At the DFT-r2SCAN level, a (0001)-oriented rhombohedral KNb(BO₃)₂ surface (space group R3̄, #148) shows an IP of 5.0 eV.

According to DFT-r2SCAN, a (101̄0)-oriented hexagonal Be₃AlN₃ surface (space group P6₃/mmc, #194) has an IP of 5.0 eV.

According to r²SCAN+rVV10, the (001) surface of Hg2GeSe4 (space group P-42m) has an IP of 5.7 eV.

At the r²SCAN+rVV10 level, a (0 0 1)-oriented orthorhombic Tl₂Zn₃Te₄ surface (space group Ibam, #72) shows an IP of 4.3 eV.

At the DFT-r2SCAN level, a (0001)-oriented rhombohedral Na₃Li(CN₂)₂ surface (space group R3̄, #148) shows an IP of 4.0 eV.

At the DFT-r2SCAN level, a (0 0 1)-oriented orthorhombic MgSb₂Se₂S₂ surface (space group Pnma, #62) shows an IP of 5.9 eV.

At the DFT-r2SCAN level, the (101̄4) facet of rhombohedral lead metatantalate (PbTa₂O₆) (space group R3̄m, #166) shows an IP of 6.8 eV.

At the DFT-PBEsol level, the (1 1 0) facet of cubic beryllium molybdate (BeMoO₄) (space group F4̄3m, #216) shows an IP of 8.3 eV.

At the r²SCAN+rVV10 level, the (120) surface of BeGeN2 (space group Pna21) shows an IP of 5.5 eV.

At the DFT-r2SCAN level, a (0 0 1)-oriented tetragonal KIn₂O₃ surface (space group I4/mmm, #139) shows an IP of 3.6 eV.

At the r²SCAN+rVV10 level, the (100) surface of SnSb2Te4 (space group P2/m) shows an IP of 4.6 eV.

At the DFT-r2SCAN level, the (01-12) surface of YIrH6 (space group R-3m) shows an IP of 6.3 eV.